compound	case	functional	remark	log₁₀ of uptake rate on TiN(100) over SiO2 (lower limit, 250 °C)	log₁₀ of uptake rate on TiN(100) over SiO2 (lower limit, 400 °C)	log₁₀ of uptake rate on TiN(100) over SiO2 (lower limit, 550 °C)	upper bound of the log10 uptake-rate ratio of TiN(100) to SiO2 at 250 °C	upper bound of the log10 uptake-rate ratio of TiN(100) to SiO2 at 400 °C	upper bound of the log10 uptake-rate ratio of TiN(100) to SiO2 at 550 °C
TiN(100) (bare) versus OH-terminated a-SiO2 at 4.1 per nm²	initial uptake of MoOCl4 after the inhibitor butanal (100 Pa; a full layer wherever it stays), precursor at 10 Pa	transition-state theory on optB88-vdW//r2SCAN+rVV10 (no better than guessing on published processes)	r2SCAN+rVV10 missed its lab check on sticking probabilities; first steps on ideal surfaces, not a film's selectivity; one patch of a glass that a learned potential made; the limits are for a further step that takes 1 s or no time; the slab has a lower form; this approach missed its lab check on selectivity	-10.6	-11.4	-11.9	1.1	1.5	1.3